Simulation summary

orthorhombic FeAlF5 (Immm), gap: HSE06, wavelength: 589, thickness: 500 / r2SCAN+U with independent particles and HSE06's gap, at long wavelengths / independent-particle refractive index in the long-wavelength limit: 1.43 / IPA birefringence Δn(0) in the static limit: 0.002
tetragonal Fe5Ni2 (I4/mmm), double counting: fixed, bands: pbesol, kelvin: 600 / PBEsol+DMFT at 600 K with a fixed double counting / relative DMFT spectral weight of the magnetic ions at the poorer gap edge (taken as 0 for no gap or a gap set by a wide band): 0.00 % / average long-lived magnetic moment of the Fe atoms from DMFT: 1.91 μ_B